- Tb3Ag3Ga8 [Immm]: r2SCAN meta-GGA elastic constant C44 61.9 GPa, elastic constant C55 47.8 GPa, elastic constant C66 71.6 GPa
- MoNiRh [Imm2]: r2SCAN meta-GGA absorption cross section per unit volume of a small sphere in water from 400 to 700 nm 7.2 μm²/μm³, absorption cross section per unit volume of a small sphere in water from 700 to 1350 nm 2.8 μm²/μm³